Relaxed structures from a DFT study of C on Si's site next to a vacancy of Si in SiO2 (P3221)

They can include metastable forms and reference structures, such as a clean host or a free molecule. Learned potentials proposed many of the starting structures, and made any amorphous part.

A periodic cell (CO96Si46), relaxed in HSE06:
143
Lattice="-12.4556 4.3147 0 -2.4911 -12.9442 0 7.4733 4.3147 10.9336" pbc="T T T"
Si -11.257 -2.157 0.044
Si -8.597 2.182 0.046
Si -8.763 -6.295 0.064
Si -13.658 -6.237 0.09
O -2.412 -6.445 0.391
O -4.825 -10.319 0.711
O -7.318 -6.055 0.738
O -4.766 -1.754 0.667
O -12.217 2.514 0.721
O -4.906 -7.086 0.833
O -9.885 -1.981 0.836
O -7.312 -2.226 0.884
O -7.281 2.409 0.929
O -12.383 -5.651 0.955
O -2.258 -2.401 1
O -9.787 1.609 0.975
O -12.393 -2.673 1.051
O -4.75 1.742 1.093
O -2.322 -10.907 1.191
O -9.872 -6.387 1.234
Si -1.376 -6.562 1.619
Si -6.173 -6.627 1.715
Si -3.662 -2.219 1.741
Si -8.622 -2.088 1.807
Si -11.096 2.078 1.797
Si -3.768 -10.733 1.86
Si -6.097 2.001 1.929
Si -11.205 -5.976 2.074
O -1.202 -5.133 2.361
O -3.998 -3.64 2.424
O -6.709 -7.906 2.519
O -1.71 0.81 2.537
O -1.864 -7.701 2.633
O 0.823 -3.454 2.742
O -8.57 -0.769 2.719
O -6.426 0.662 2.745
O -10.697 3.388 2.653
O -11.625 -7.344 2.845
O -5.771 -5.504 2.791
O -8.77 -3.329 2.824
O -3.548 -1.074 2.867
O -3.682 -9.575 2.989
O -5.962 3.191 2.994
O -10.873 -4.757 3.166
Si -4.895 -4.387 3.533
Si -0.374 -4.295 3.459
Si -2.631 0.022 3.602
Si -9.981 4.461 3.618
Si -7.516 -8.655 3.685
Si -2.63 -8.591 3.725
Si -7.568 0.028 3.684
Si -9.633 -3.984 4.021
O -5.848 -3.275 4.187
O -1.322 -3.254 4.222
O 1.337 0.923 4.45
O -8.445 1.137 4.439
O -3.6 1.056 4.353
O -8.448 -7.688 4.55
O 0.111 -5.507 4.513
O -1.559 -9.438 4.573
O -3.415 -7.625 4.739
O -8.824 -5.18 4.693
O -4.012 -5.076 4.702
O -1.709 -0.709 4.706
O -3.99 3.614 4.706
O -9.053 3.668 4.674
O -6.853 -0.921 4.766
O -9.672 -2.865 5.304
Si -6.188 -2.252 5.372
Si -1.321 -2.122 5.371
Si -3.664 2.232 5.448
Si 1.335 2.203 5.423
Si -8.673 2.334 5.491
Si -8.546 -6.47 5.583
Si -3.591 -6.316 5.645
O 0.235 -5.16 5.907
O 0.145 -1.976 6.003
O -2.24 2.458 6.146
O 2.772 2.492 6.099
O -4.87 -1.856 6.202
O -7.252 -2.968 6.347
O -7.303 2.64 6.277
O -7.177 -6.187 6.371
O -2.237 -5.836 6.404
O -2.364 -2.565 6.512
O 2.634 -2.445 6.54
O -4.794 1.825 6.518
O 0.285 1.844 6.579
O -7.212 6.158 6.649
O -0.035 -6.311 6.652
Si -8.787 -2.632 6.73
O -4.661 -6.662 6.784
Si 1.177 -2.232 7.208
C -1.323 -6.211 7.326
Si -3.731 -2.211 7.283
Si 3.78 2.037 7.277
Si -6.191 2.054 7.284
Si -1.115 2.216 7.259
Si -6.092 -6.532 7.499
O -8.611 -1.235 7.657
O 3.116 -8.033 7.771
O -1.486 -7.486 7.826
O -6.717 0.641 7.855
O 3.286 0.649 7.917
O 0.68 -3.482 8.104
O -0.875 3.577 8.083
O -4.183 -3.472 8.173
O -3.465 -0.916 8.197
O 1.215 -0.943 8.175
O -1.57 0.989 8.181
O -4 4.999 8.171
O -1.293 -5.282 8.335
O -5.938 3.156 8.437
O 3.84 3.143 8.456
O -5.999 -5.352 8.605
Si -7.755 -0.269 8.704
Si 0.122 4.549 8.888
Si 2.352 -8.672 9.031
Si 2.295 -0.056 8.975
Si -0.27 -4.279 9.133
Si -2.572 0.101 9.065
Si -5.042 4.274 9.172
Si -4.997 -4.284 9.306
O 3.704 -3.578 9.515
O 1.509 -7.561 9.825
O 1.496 1.047 9.827
O -3.616 1.068 9.81
O 1.086 3.656 9.835
O -6.011 5.391 9.802
O -0.823 5.449 9.805
O -6.847 -0.993 9.858
O 3.182 -1.008 9.923
O -1.198 -3.285 10.023
O 5.925 3.627 10.046
O 0.679 -5.107 10.134
O -1.648 -0.697 10.103
O -5.799 -3.273 10.248
O -3.981 -5.05 10.287
O -4.194 3.581 10.352
Si 3.633 -2.388 10.618
Si 1.352 2.349 10.762
Si 1.271 -6.389 10.9
Si 6.335 2.293 10.854

A periodic cell (CO96Si46), relaxed in DD-r2SCAN (41.7% exact exchange):
143
Lattice="-12.2604 4.2471 0 -2.4521 -12.7414 0 7.3562 4.2471 10.7833" pbc="T T T"
Si -8.633 -6.172 0.073
Si -13.464 -6.12 0.093
Si -11.074 -2.101 0.059
Si -8.452 2.16 0.066
O -2.323 -6.378 0.354
O -4.602 -1.74 0.607
O -4.699 -10.161 0.666
O -7.171 -5.976 0.691
O -9.657 -1.964 0.748
O -11.956 2.454 0.676
O -7.084 2.368 0.846
O -4.778 -6.982 0.897
O -12.17 -5.549 0.908
O -7.116 -2.154 0.978
O -12.138 -2.624 1.12
O -2.145 -2.372 1.099
O -9.561 1.56 1.054
O -2.25 -10.761 1.235
O -4.602 1.689 1.154
O -9.69 -6.278 1.272
Si -1.348 -6.509 1.614
Si -6.085 -6.558 1.71
Si -3.589 -2.221 1.745
Si -3.709 -10.604 1.848
Si -8.478 -2.075 1.804
Si -10.905 2.008 1.802
Si -5.985 1.922 1.908
Si -11.043 -5.876 2.055
O -6.661 -7.849 2.443
O -1.256 -5.109 2.392
O -3.985 -3.638 2.373
O -1.729 0.739 2.469
O -1.846 -7.686 2.558
O -6.386 0.574 2.644
O 0.773 -3.449 2.699
O -10.559 3.295 2.687
O -11.484 -7.236 2.791
O -5.746 -5.47 2.828
O -8.664 -3.328 2.775
O -8.521 -0.806 2.762
O -3.545 -1.112 2.895
O -3.664 -9.49 3.005
O -5.901 3.054 3.023
O -10.759 -4.68 3.158
Si -0.406 -4.261 3.441
Si -4.894 -4.309 3.505
Si -7.446 -8.543 3.644
Si -7.505 0.035 3.647
Si -2.629 0.004 3.571
Si -9.87 4.408 3.599
Si -2.642 -8.465 3.696
Si -9.529 -3.913 3.99
O -5.84 -3.159 4.071
O -1.327 -3.218 4.206
O -3.571 1.069 4.288
O -8.344 1.199 4.331
O -8.38 -7.547 4.443
O 1.252 0.966 4.372
O 0.105 -5.447 4.489
O -1.613 -9.232 4.642
O -3.434 -7.411 4.587
O -8.744 -5.076 4.711
O -4.05 -4.911 4.734
O -1.702 -0.688 4.679
O -3.965 3.598 4.7
O -8.952 3.684 4.695
O -6.784 -0.838 4.772
O -9.557 -2.781 5.234
Si -6.115 -2.187 5.302
Si -1.286 -2.083 5.333
Si -3.581 2.221 5.393
Si 1.31 2.188 5.395
Si -8.522 2.338 5.437
Si -8.418 -6.384 5.524
Si -3.563 -6.178 5.582
O 0.244 -5.104 5.845
O 0.193 -1.954 5.907
O -2.125 2.436 6
O 2.775 2.435 5.996
O -4.766 -1.862 6.088
O -7.017 -6.139 6.241
O -7.121 2.595 6.157
O -2.181 -5.731 6.279
O -7.155 -2.906 6.28
O -2.277 -2.5 6.512
O 2.645 -2.402 6.514
O -4.641 1.803 6.516
O -0.028 -6.236 6.585
O 0.344 1.786 6.595
O -7.058 6.013 6.632
Si -8.686 -2.595 6.65
O -4.547 -6.599 6.758
Si 1.175 -2.227 7.136
C -1.309 -6.139 7.215
Si -3.688 -2.233 7.208
Si -6.072 1.998 7.206
Si 3.728 1.967 7.199
Si -1.095 2.129 7.175
Si -5.996 -6.489 7.41
O -8.544 -1.223 7.581
O 3.047 -7.955 7.658
O -1.525 -7.411 7.67
O -6.634 0.594 7.724
O 3.197 0.594 7.806
O -4.149 -3.534 8.007
O 0.655 -3.481 7.983
O -1.644 0.873 7.974
O -3.979 4.85 8.046
O 1.162 -0.98 8.135
O -0.9 3.436 8.068
O -1.294 -5.252 8.248
O -3.518 -0.998 8.204
O -5.898 3.062 8.39
O 3.755 3.053 8.381
O -5.953 -5.342 8.535
Si -7.692 -0.248 8.593
Si 0.077 4.476 8.78
Si 2.282 -8.543 8.928
Si 2.214 -0.049 8.891
Si -0.307 -4.219 9.023
Si -2.613 0.079 8.953
Si -5.015 4.198 9.079
Si -4.968 -4.249 9.185
O 3.589 -3.455 9.348
O -3.622 1.107 9.638
O -0.874 5.413 9.63
O 1.44 -7.404 9.656
O 1.412 1.086 9.671
O -5.964 5.341 9.658
O -6.825 -0.925 9.784
O 1.053 3.674 9.773
O -1.234 -3.192 9.851
O 3.096 -0.931 9.891
O -5.763 -3.175 10.032
O -1.672 -0.625 10.025
O 5.786 3.604 9.985
O 0.611 -4.994 10.076
O -3.984 -4.938 10.232
O -4.181 3.569 10.289
Si 3.578 -2.327 10.498
Si 1.353 2.353 10.642
Si 6.247 2.271 10.74
Si 1.256 -6.276 10.769

A periodic cell (CO96Si46), relaxed in r2SCAN:
143
Lattice="-12.2978 4.2601 0 -2.4596 -12.7802 0 7.3787 4.2601 10.8319" pbc="T T T"
Si -11.083 -2.08 0.044
Si -8.65 -6.177 0.077
Si -13.509 -6.134 0.076
Si -8.471 2.196 0.075
O -2.28 -6.413 0.316
O -4.676 -10.18 0.648
O -4.568 -1.745 0.575
O -11.951 2.458 0.646
O -7.159 -5.985 0.669
O -9.628 -1.937 0.687
O -7.051 2.414 0.791
O -4.747 -6.995 0.945
O -12.183 -5.564 0.869
O -7.086 -2.177 1.042
O -12.115 -2.625 1.148
O -2.109 -2.391 1.146
O -9.538 1.587 1.126
O -4.575 1.673 1.177
O -2.224 -10.826 1.257
O -9.689 -6.306 1.309
Si -1.322 -6.546 1.609
Si -6.095 -6.583 1.727
Si -3.587 -2.243 1.756
Si -8.497 -2.09 1.811
Si -10.934 2.013 1.824
Si -3.703 -10.651 1.855
Si -5.991 1.917 1.895
Si -11.079 -5.902 2.057
O -6.689 -7.904 2.426
O -1.294 -5.134 2.399
O -4.008 -3.679 2.366
O -1.814 -7.762 2.532
O -1.736 0.712 2.457
O -6.435 0.545 2.591
O 0.779 -3.486 2.7
O -10.659 3.309 2.743
O -11.533 -7.281 2.778
O -8.719 -3.375 2.754
O -8.587 -0.834 2.808
O -5.801 -5.5 2.886
O -3.581 -1.135 2.93
O -3.673 -9.542 3.038
O -5.93 3.026 3.056
O -10.837 -4.702 3.187
Si -4.936 -4.308 3.529
Si -0.409 -4.299 3.458
Si -7.547 0.048 3.649
Si -2.643 -0.003 3.587
Si -9.937 4.438 3.632
Si -7.478 -8.58 3.655
Si -2.648 -8.479 3.705
Si -9.584 -3.926 4.005
O -5.89 -3.124 4.055
O -1.336 -3.246 4.239
O -3.593 1.081 4.299
O -8.395 1.242 4.305
O -8.442 -7.572 4.433
O 1.219 1.025 4.386
O -3.467 -7.37 4.529
O 0.114 -5.528 4.466
O -1.629 -9.193 4.727
O -8.781 -5.084 4.742
O -1.696 -0.681 4.708
O -3.973 3.635 4.739
O -4.092 -4.868 4.8
O -6.794 -0.778 4.813
O -9.009 3.733 4.754
O -9.599 -2.77 5.248
Si -6.129 -2.156 5.32
Si -1.27 -2.088 5.365
Si -3.577 2.238 5.422
Si 1.322 2.236 5.443
Si -8.441 -6.411 5.539
Si -8.546 2.36 5.457
Si -3.577 -6.177 5.597
O 0.311 -5.165 5.893
O 0.234 -1.948 5.914
O -2.095 2.459 6.007
O 2.819 2.467 6.011
O -4.748 -1.848 6.089
O -7.113 2.616 6.148
O -7.004 -6.164 6.218
O -2.17 -5.735 6.293
O -7.164 -2.889 6.318
O -2.244 -2.498 6.58
O 2.687 -2.431 6.567
O -4.624 1.806 6.575
O 0.002 -6.303 6.661
Si -8.719 -2.599 6.677
O 0.384 1.808 6.679
O -7.049 6.007 6.688
O -4.532 -6.662 6.793
Si -3.693 -2.255 7.242
Si 1.194 -2.251 7.174
Si -6.087 2 7.234
Si 3.753 1.965 7.237
Si -1.097 2.109 7.219
C -1.338 -6.184 7.266
Si -6.008 -6.538 7.422
O -8.618 -1.221 7.627
O 3.075 -8.012 7.678
O -1.584 -7.479 7.687
O -6.662 0.579 7.734
O 3.199 0.576 7.825
O -1.662 0.798 7.945
O -4.163 -3.599 7.994
O 0.647 -3.534 7.989
O -4.009 4.826 8.042
O 1.159 -1.015 8.21
O -0.959 3.392 8.184
O -1.329 -5.308 8.331
O -3.573 -1.044 8.299
O 3.761 3.048 8.444
O -5.956 3.059 8.447
O -5.989 -5.394 8.571
Si -7.744 -0.232 8.631
Si 0.031 4.475 8.849
Si 2.215 -0.045 8.944
Si 2.291 -8.565 8.972
Si -2.639 0.069 8.992
Si -0.321 -4.237 9.069
Si -5.054 4.214 9.113
Si -5.001 -4.271 9.203
O 3.561 -3.427 9.369
O -3.642 1.15 9.639
O 1.432 -7.396 9.663
O 1.383 1.108 9.698
O -6.012 5.38 9.675
O -0.937 5.444 9.67
O -1.262 -3.182 9.875
O -6.879 -0.887 9.854
O 1.042 3.72 9.866
O -5.825 -3.165 10.004
O 3.119 -0.885 9.984
O -1.681 -0.587 10.103
O 5.803 3.649 10.068
O 0.613 -4.974 10.158
O -4.015 -4.914 10.303
O -4.204 3.619 10.35
Si 3.604 -2.314 10.554
Si 1.369 2.367 10.705
Si 1.276 -6.284 10.816
Si 6.277 2.286 10.794
